Simulation summary

r2SCAN gives orthorhombic YMoN$_{2}$ (No. 62) a r2SCAN product λ⟨ω²⟩ of EPC constant and mean square phonon frequency of 239 meV² and a logarithmic average phonon frequency ω$_{log}$ in r2SCAN of 35.0 meV.
r2SCAN predicts that tetragonal Y$_{2}$CdGe$_{2}$ (No. 127) has a r2SCAN product λ⟨ω²⟩ of EPC constant and mean square phonon frequency of 74 meV² and a logarithmic average phonon frequency ω$_{log}$ in r2SCAN of 13.8 meV.
r2SCAN gives orthorhombic Pd$_{3}$B (No. 62) a r2SCAN product λ⟨ω²⟩ of EPC constant and mean square phonon frequency of 200 meV² and a logarithmic average phonon frequency ω$_{log}$ in r2SCAN of 17.4 meV.
r2SCAN predicts that cubic Sc$_{3}$GaN (No. 221) has a r2SCAN product λ⟨ω²⟩ of EPC constant and mean square phonon frequency of 231 meV², a logarithmic average phonon frequency ω$_{log}$ in r2SCAN of 29.2 meV and a μ₀H_c(0 K) of 0 mT.
r2SCAN gives orthorhombic Sc$_{3}$AgS (No. 62) a r2SCAN product λ⟨ω²⟩ of EPC constant and mean square phonon frequency of 133 meV² and a logarithmic average phonon frequency ω$_{log}$ in r2SCAN of 15.4 meV.
r2SCAN predicts that Sc8C2N3 (C2/m) has a r2SCAN product λ⟨ω²⟩ of EPC constant and mean square phonon frequency of 315 meV² and an electron-phonon-coupling-weighted log-average phonon energy of 38.0 meV.
r2SCAN predicts that rhombohedral Ba$_{2}$Pt (No. 166) has a r2SCAN product λ⟨ω²⟩ of EPC constant and mean square phonon frequency of 8 meV² and an electron-phonon-coupling-weighted log-average phonon energy of 6.6 meV.
r2SCAN predicts that Y4AsTe3 (Cmmm) has a r2SCAN product λ⟨ω²⟩ of EPC constant and mean square phonon frequency of 73 meV² and a logarithmic average phonon frequency ω$_{log}$ in r2SCAN of 12.3 meV.